Calculated properties

| Formula | Space group | Case | Method | Remark | Result |
|---|---|---|---|---|---|
| Al(C2H5)2Cp adsorbed on Al/Ir-terminated IrAl(110) | - | - | detailed balance with unit sticking on optB88-vdW//rev-vdW-DF2 | the same calculation in rev-vdW-DF2 missed its lab check on binding energies | log10 of the desorption rate constant in s⁻¹ (200 °C) -10.1; log10 of the desorption rate constant in s⁻¹ (300 °C) -4.6; log10 of the desorption rate constant in s⁻¹ (400 °C) -0.8 |
| bilayer of α-In2Se3-type In2S3 (fourfold side down) in AbBcA CbBaC stacking | - | sites lettered from the bottom, anions in capitals | r2SCAN+rVV10 | rough, as the gap is nearly or fully closed; a layer's own planes slip at some shifts, so it may keep its form only by symmetry | interlayer spacing between the facing atomic planes 3.004 Å; interlayer shear mode of rigid layers 15.0 cm-1; interlayer breathing mode of rigid layers 25.6 cm-1 |
| Ni2Si | Pnma, orthorhombic | germanium replacing nickel, the 4c Ni site whose nearest neighbor is Si at 2.29 Å | RPBE | not checked against measurements | formation energy relative to that of Ge's most stable site (extreme Ni-rich limit, where a native defect costs no energy) 3.22 eV; formation energy relative to that of Ge's most stable site (extreme Si-rich limit, where a native defect costs no energy) 0.16 eV; formation energy relative to that of Ge's most stable site (chemical potentials midway between their two extremes) 1.69 eV |
| gas-phase dissociative electron attachment e⁻ + NbCl4(SMe) → NbCl3(SMe)⁻ + Cl | - | - | ωB97M-V//ωB97X-D3(BJ) | not checked against measurements | thermochemical threshold energy at 0 K 0.54 eV |
| Ga2O3 | C2/m, monoclinic | (001) facet, β-gallia-type structure, axes b < c < a, β = 104°, 17.0 Å slab, relaxed in the 1×1 cell, cut between atomic planes 0.71 Å apart, with O outermost on both sides, for the O atom 0.61 Å below the outermost atom | r2SCAN | may depend on the slab's thickness | outward displacement from the bulk site 0.30 Å; lateral displacement from the bulk site 0.14 Å; Bader charge -1.28 e; shortest O-Ga distance 1.918 Å |
| ZrHfO4 | Pc, monoclinic | oxygen vacancy complexed with yttrium replacing zirconium, polar orthorhombic phase, Hf and Zr in alternate (001) planes, charge +1, on the O site with 2 Zr at 2.04 to 2.16 Å and 1 Hf at 2.13 Å, atom: Hf with 6 O at 2.02 to 2.16 Å, 2.4 Å from the defect | HSE06 ΔSCF on r2SCAN geometries | such values missed their lab check, which had only other elements; the frozen core may make Hf's shifts 10 to 20% too large | core-level Hf 4f binding-energy shift (relative to the perfect crystal) 0.25 eV |
| gaseous Se(NCO)2 | - | name: bis(isocyanato)selenium | binary-encounter-Bethe (BEB) theory on Hartree-Fock orbitals with an ωB97M-V threshold | not checked against measurements | total electron-impact ionization cross section at 10 eV 0.132 Å²; total electron-impact ionization cross section at 12 eV 0.489 Å²; total electron-impact ionization cross section at 15 eV 1.33 Å²; total electron-impact ionization cross section at 20 eV 3.15 Å²; total electron-impact ionization cross section at 30 eV 6.66 Å²; total electron-impact ionization cross section at 50 eV 10.0 Å² |
| gaseous GaH3(PMe3)⁻ | - | doublet, in loosely held pieces, anion of: trihydrido(trimethylphosphine)gallium | ωB97X-D3(BJ) | the ion is at best metastable | shortest Ga-H distance 1.613 Å; Ga-P distance 4.860 Å |